intermediate in the gas-phase ligand-exchange reaction Ti(CH3)Cl3 + AlH3 → TiH(CH3)Cl2 + AlH2Cl, singlet, with both the reactant and the product bonds by PW6B95-D3(BJ)//ωB97X-D3(BJ) (remark: not checked against measurements) => relative enthalpy at 298 K (vs. separated reactants) -86.8 kJ/mol